First-principles data

Task: estimate the r2SCAN result for an O atom (bonded to 3 Ga; 2.55 Å from the defect) at an O vacancy holding two H (charge 0; as two H on metals; the missing O was bonded to 3 Ga; nearest metals Ga at 1.7 Å, Ga at 1.9 Å, Ga at 2.3 Å, Ga at 3.3 Å and Ga at 3.4 Å) in amorphous Ga-Zn oxide (Ga:Zn = 5:1) (remark: not checked against measurements; a learned potential made the glass; with the core hole its sign may differ).
Answer: initial-state O 1s core-level binding energy shift relative to the O average in the defect-free film -0.01 eV and initial-state oxygen 1s core-electron binding energy minus that of the same atom without the defect -0.03 eV

Task: estimate the RPBE//r2SCAN+rVV10 result for the reaction AlHMe2 → AlMe2* + H* (dissociative adsorption) on Cu(111) surface, no adsorbates or surface termination groups (surface cell area 0.88 nm²) (remark: not checked against measurements).
Answer: precursor-state adsorption energy before reaction (negative = bound) -0.57 eV and reaction energy from separated reactants to product -0.70 eV

Q: What does HSE06 on r2SCAN geometries give for an In atom (bonded to 5 O; 3.47 Å from the defect) at interstitial H (charge -1; as H on metal; nearest metals Ga at 1.6 Å, In at 2.3 Å, In at 2.9 Å, In at 3.5 Å and In at 3.6 Å) in amorphous In-Ga-O with In:Ga = 2:1 (remark: such values missed their lab check, which had only other elements; a learned potential made the glass; usually not the lowest form at this charge; includes a lasting rearrangement of the glass)?
A: The nuclear quadrupole interaction constant C_Q(¹¹⁵In) is 201 MHz.

Task: estimate the DD-RSH-CAM result for a substitutional W impurity at the Al site (W_Al) in Al4Sb3As (space group P-43m) (alloy with ordered site occupancies) (remark: spin-orbit coupling matters here, and is left out; less sure for a partly filled d or f shell).
Answer: (+1/0) thermodynamic transition level above the valence band edge 0.63 eV and (+1/0) thermodynamic transition level below the conduction band edge 0.84 eV

Task: estimate the PBEsol on r2SCAN geometries result for Ca on Rh's site in Rh (space group Fm-3m) (remark: not checked against measurements).
Answer: Ca defect formation energy (reference: elemental bulk Ca) 0.65 eV

Q: What does PBEsol give for polar orthorhombic HfO2 (space group 29) with cation-site Gd at 6.25% and compensating O vacancies on 1.56% of the O sublattice (ε = +1% (biaxial), (001) film, Hf30Gd2O63 SQS supercell, uniform P reversal, spacer and polar layers trading places) (remark: the same calculation in r2SCAN+rVV10 missed its lab check; real films switch at far lower fields)?
A: The intrinsic coercive field from max. dE/dP along the path, forward switching is 18.0 MV/cm and the intrinsic coercive field from the maximum slope of the switching path, backward is 18.4 MV/cm.

Task: estimate the HISS result for a substitutional P impurity at the Si site complexed with a substitutional Sn impurity at the Si site (P_Si–Sn_Si) in α-quartz SiO2 (space group P3_221) (net magnetization 1 μB (q = 0), 0 μB (q = -1), metastable geometry for q = -1).
Answer: offset ΔQ of the potential energy curve minima for charge states 0 and -1 4.68 amu^½ Å and largest atomic displacement between the 0 and -1 charge states 0.54 Å

Q: What does r2SCAN give for indium nitride (InN) (space group P6_3mc) (wurtzite phase, under pure shear stress on the (0001) plane in the [2-1-10] direction)?
A: The small-strain shear modulus is 51 GPa.

Task: estimate the RPBE//rev-vdW-DF2 result for Si2H6 on the (110) surface of molybdenum precovered with 3.6 bromine atoms per nm² (1.12 nm² surface supercell) (remark: the same calculation in rev-vdW-DF2 missed its lab check on clean surfaces; an adsorbate has partly split; it may split as it lands).
Answer: adsorption energy, with more negative values meaning stronger binding -2.55 eV

Q: What does r2SCAN on HSE06 geometries give for substitutional S complexed with a native C interstitial (S_C–C_i) in cubic diamond (C) (charge +1, spin 1/2, about C1 symmetry, nucleus: C with 4 C at 1.47 to 1.60 Å, 2.16 Å from the atom with the most spin) (remark: in a test radical the isotropic part was over 25% off the all-electron value)?
A: The isotropic ¹³C hyperfine coupling constant is 71.3 MHz and the b(¹³C) (where A∥ = a + 2b) is 5.75 MHz.

Task: estimate the HSE06 on r2SCAN geometries result for an O atom (bonded to 1 In and 2 Ga; to 1 In, 2 Ga and 1 Zn without the defect; 2.46 Å from the defect) at interstitial H (charge -1; as H on metal; nearest metals In at 1.9 Å, Ga at 1.9 Å, Zn at 2.0 Å, Ga at 3.1 Å and Ga at 3.3 Å) in amorphous 1:3:2 indium-gallium-zinc oxide (remark: such values missed their lab check; a learned potential made the glass; usually not the lowest form at this charge).
Answer: ¹⁷O quadrupolar coupling constant C_Q 5.19 MHz

Task: estimate the r2SCAN-D4//ωB97X-D3(BJ) result for the gas-phase protonolysis Sn(N(CH3)2)4 + CH3OH → Sn(N(CH3)2)3(CH3O) + HN(CH3)2 (remark: the same calculation in ωB97M-V missed its lab check on activation energies).
Answer: enthalpy of activation at 298 K (singlet pathway, from separated reactants) -23.1 kJ/mol

Task: estimate the r2SCAN+rVV10 result for the reaction Zr* + 4 F* + 3 CH3COOH(g) → Zr vacancy + ZrF(CH3COO)3(g) + 3 HF(g) at a top Zr atom (originally bonded to 6 F) on β-phase ZrF4(100) (surface unit cell of 1.54 nm²) (remark: this method missed its lab check on which materials etch).
Answer: overall reaction energy, normalized per atom removed 3.66 eV

Q: What does B3LYP-D4/C-PCM give for the breaking of the Si-O bond in a cluster model of SiO2, Si(OSiH3)3-OSiH3, on reaction with H2F3⁻ in the aqueous phase (3 additional explicit water molecules, 1 M etchant, associative mechanism) (remark: this method missed its lab check)?
A: The ΔG(lower → upper point) at T = 25 °C using the barrier-determining pair from ωB97M-V is 69.7 kJ/mol.

Task: estimate the PBEsol result for the Lomer dislocation in Al (space group Fm-3m) (Burgers vector 1/2⟨110⟩, line along ⟨110⟩, glide plane (001), core structure: compact, dipole array with cores 42 Å apart) (remark: not checked against measurements; the shear moduli aren't converged).
Answer: core energy for a core radius of one Burgers vector 0.197 eV/Å

Q: What does r2SCAN molecular dynamics give for the nitrogen recoil atom in BN (hexagonal BN structure, bonded to 3 B, 192-atom cell at 0 K, at r2SCAN+rVV10's lattice, kicked about 3° off [0001], 88° from pointing at a bonded neighbour, on a line that passes 0.2 Å from the B atom 3.2 Å ahead) (remark: not checked against measurements; from the kinematics of one head-on collision with a free atom)?
A: The threshold Xe ion energy for any lasting displacement damage is 89.3 eV and the threshold electron energy for any lasting knock-on damage is 170 keV.

Q: What does rev-vdW-DF2 give for the reaction Ru(dmbd)(CO)3* → Ru(dmbd)(CO)2* + CO* on Al-terminated RuAl(100) precovered with 22.3 Ru per nm² (1.61 nm² cell, dmbd: 2,3-dimethylbutadiene) (remark: this method missed its lab check on clean surfaces' barriers; the search may have missed a lower arrangement of the layer; it binds differently on the clean surface)?
A: The coverage-induced shift of the transition-state energy from its clean-surface value, both relative to the gas phase is -4.68 eV.

Task: estimate the PBEsol ΔSCF on r2SCAN+rVV10 geometries result for a Cl atom (in ClMoO2; bonded to Mo) of reacted MoO2Cl2 (split into ClMoO2 (on W) and Cl (on W)) on W(110)-(2×1)-O (θ = 1/2, 3-fold hollow sites) (at a coverage of 0.88/nm²) (remark: its lab check passed, but had no case like this; other products may be lower).
Answer: Cl 2p3/2 binding energy (referenced to the Fermi level, calibrated to one measured line) 198.46 eV

Q: What does r2SCAN+rVV10 + harmonic transition-state theory on rescaled rev-vdW-DF2 geometries and vibrations give for boron diffusion from below toward the Ru(10-11) surface (1.5 B atoms/nm², from the lowest-energy site at a depth of 2.15–4.3 Å to the lowest-energy site within 2.15 Å below the surface) (remark: not checked against measurements)?
A: The log₁₀ rate constant (s⁻¹) at 200 °C is -5.1, the log₁₀ rate constant (s⁻¹) at 300 °C is -1.9 and the log₁₀ rate constant (s⁻¹) at 400 °C is 0.3.

Q: What does harmonic transition-state theory on r2SCAN+rVV10//rev-vdW-DF2 give for the reaction Hf(CH3O)(MeCp)2(CH3)* → Hf(CH3O)(MeCp)(CH3)* + (MeCp)* on Hf/N-terminated HfN(100) (remark: the same calculation in rev-vdW-DF2 missed its lab check on barriers; only an estimate, as no saddle converged)?
A: The log10(k1/s⁻¹), forward step, T = 200 °C is 9.9, the log10(k1/s⁻¹), forward step, T = 300 °C is 10.5, the log10(k1/s⁻¹), forward step, T = 400 °C is 10.9, the log10 of the site-normalized backward rate constant in s⁻¹ at unit coverages, 300 °C is 0.5 and the log10 of the reaction probability per incident gas molecule at 300 °C is 0.0.

Task: estimate the rev-vdW-DF2//r2SCAN+rVV10 result for the reaction O-Hf(C5H5)(NMe2)2* + H2O → O-Hf(C5H5)(NMe2)(OH)* + HNMe2 (co-reactant's ligand exchange; following O-H* + HfCp(NMe2)3 → O-Hf(C5H5)(NMe2)2* + HNMe2; the grafted Hf is bonded to one O of the surface) on amorphous Ta2O5 with 4.7 OH per nm² (1.27 nm² cell) (remark: r2SCAN+rVV10 missed its lab check on barriers; a higher saddle may lie on the way; a lower path may exist; one patch of a glass that a learned potential made; other bonds change too; the barrier may be largely the molecule's release from another site; the starting surface has a lower form).
Answer: reverse barrier height with respect to the products in their adsorbed state 0.85 eV

Task: estimate the finite-field PBEsol result for those unreacted O-H bonds that were held in place (3 per cell) around the step O-H* + HfCl4 → O-HfCl3* + HCl on amorphous Al2O3 with 7.2 OH per nm² (1.1 nm² cell) (remark: not checked against measurements; one small patch, and a learned potential made the glass; other bonds also changed, which the equation doesn't show; each bond is taken as a local mode).
Answer: total stretching-mode intensity IIR before the reaction step (surface-normal field) 88 km/mol

Q: What does r2SCAN+rVV10 give for the band of the antisymmetric deformation of CH3 bonded to C (mixed with the C-O stretch of O bonded to C and Ir; 9 modes per cell) at the reacting site after the step Si-H* + Ir(acac)3 → Si-Ir(acac)2* + Hacac on Si(100)-(2×1)-H phase with all dimers doubly occupied as H–Si–Si–H (1.2 nm² supercell) (remark: the product may have lower forms)?
A: The band composition (share of the assigned motion) is 77 %.

Q: What does r2SCAN give for Ta_Ga-doped α-Ga2O3 (R-3c) at 6.25% Ga-site occupancy (2.6×10^21 cm^-3) (periodically repeated neutral dopants, lattice constants fixed at the undoped r2SCAN values, no SOC) (remark: the same calculation in HSE06 missed its lab check; dopant states pin the Fermi level, so the carrier count is an estimate)?
A: The electron optical mass (pristine host, rigid-band model, same carrier concentration) is 0.391 mₑ and the bare plasma energy for the same number of electrons in the rigid bands of the undoped host is 1.68 eV.